Calculated properties

Si5Ge11 in Pm
functional: DFT-PBEsol
volume: 21.8 Å³ per atom

Mg2ZnCuO4 in Pm
functional: DFT-r2SCAN
volume: 12.2 Å³ per atom

W2Cr5 in C2/m
functional: SevenNet-0 (machine-learned potential)
volume: 13.1 Å³ per atom

MgBi2TiO6 in R-3
functional: SevenNet-0 (machine-learned potential)
volume: 12.8 Å³ per atom